Simulation summary

compound  symmetry  theory  shear modulus [GPa]  Young's modulus of elasticity [GPa]
ordered Cd0.25Zn0.75Se  #121  r²SCAN+rVV10  25  66
Y5S6  C2/m  r²SCAN+rVV10  51  126
BiInTa2O8  P-1  r2SCAN meta-GGA  69  180
AlGeP  #160  r2SCAN meta-GGA  52  129